First-principles data

Hf₂TaN₂ (P4/nmm) by DFT (r2SCAN) => net magnetic moment 0.00 μB/atom
La₂HfZrTa₂O₁₂ (Pc) by DFT (r2SCAN) => net magnetic moment 0.00 μB/atom
nickel(II) metavanadate (NiV₂O₆) (Pbcn) by HSEsol (remark: the magnetic order is undecided) => net magnetic moment 0.22 μB/atom
SmAgTe₂ (P4̄2₁m) by r2SCAN+rVV10 (remark: 4f moments left out) => net magnetic moment 0.00 μB/atom
Pb₁₂Ti₁₁MoO₃₅F (P4mm) by DFT (r2SCAN) => net magnetic moment 0.00 μB/atom
CsGe₂SiP₃ (Pnma) by r2SCAN+rVV10 => net magnetic moment 0.00 μB/atom
Y₃IrPd₃ (R3̄) by DFT (r2SCAN) => net magnetic moment 0.00 μB/atom
Ca8Ti7H4O20 (P1) by r2SCAN+U => net magnetic moment 0.00 μB/atom
NiCu₄Zn (Cmmm) by DFT (r2SCAN) => net magnetic moment 0.00 μB/atom
Pr₄YAu₂Bi (I4/mcm) by r2SCAN+rVV10 (remark: 4f moments left out) => net magnetic moment 0.00 μB/atom
Cs₃Ti₈O₁₆ (C2/m) by DFT (r2SCAN) (remark: the magnetic order is undecided) => net magnetic moment 0.11 μB/atom
ScZrBi₂ (P3̄m1) by r2SCAN+rVV10 => net magnetic moment 0.00 μB/atom
ThCu₂As₂ (P3̄m1) by DFT (r2SCAN) => net magnetic moment 0.00 μB/atom
nickel gallium oxide (NiGa₂O₄) (P2₁/m) by r2SCAN+U => net magnetic moment 0.00 μB/atom
ZrNbSi₂SbSe (P4/nmm) by DFT (r2SCAN) => net magnetic moment 0.00 μB/atom
Ca2YN2 (R-3m) by r2SCAN+rVV10 => net magnetic moment 0.00 μB/atom
Co₃Ir₄ (P6₃/m) by DFT (r2SCAN) => net magnetic moment 0.94 μB/atom
rutile molybdenum(IV) oxide (P4₂/mnm) by r2SCAN+U => net magnetic moment 0.67 μB/atom
BaPd₂Hg₂ (I4/mmm) by DFT (r2SCAN) => net magnetic moment 0.00 μB/atom
BaSe₃S₄ (P3) by DFT-PBEsol => net magnetic moment 0.00 μB/atom
Li6Bi8O22(O2) (P-1) by r2SCAN+rVV10 => net magnetic moment 0.00 μB/atom
Na2Mg2Hf4AgCdB10 (P3m1) by DFT (r2SCAN) => net magnetic moment 0.00 μB/atom
K₂La₂Ti₃O₁₀ (I4/mmm) by DFT (r2SCAN) => net magnetic moment 0.00 μB/atom
Lu2Al2S2F7 (I4/mmm) by DFT (r2SCAN) => net magnetic moment 0.00 μB/atom